Computed values

Formula; Symmetry; Functional; Bulk modulus [GPa]
Sr3MoO6; R-3, No. 148; r2SCAN+U; 102
YIr3B; Pc, No. 7; r2SCAN meta-GGA; 229
Ho2Rh12As7; P-3, No. 147; r2SCAN meta-GGA; 190
monoclinic GaAlO3; -; r2SCAN+rVV10; 196
Na7EuBe8SiO4(AsO4)7; P1, No. 1; r2SCAN meta-GGA; 68
Ca3SiO5; P4/ncc; r2SCAN meta-GGA; 54
Ra3(AsO4)2; R-3m, No. 166; r2SCAN meta-GGA; 71
Ba2La8Al2As2O3; I4/mmm, No. 139; r2SCAN+rVV10; 64
Zn11SnTe8Se4; P1, No. 1; r2SCAN+rVV10; 50
Yb2NiCdSn2; Pmc2_1, No. 26; r2SCAN meta-GGA; 66
CaMg2Zr3N6; R3m, No. 160; r2SCAN meta-GGA; 171
B20 CoGe; P2_13, No. 198; DFT (PBEsol); 185
CaZn2Sc11S10; P4/nmm, No. 129; r2SCAN meta-GGA; 93
NaFe4Pt2; P4_2/mnm, No. 136; r2SCAN meta-GGA; 114
Mn3CoN; Pm-3m, No. 221; r2SCAN meta-GGA; 140
AgIn3As2Te2; P-4m2, No. 115; r2SCAN+rVV10; 52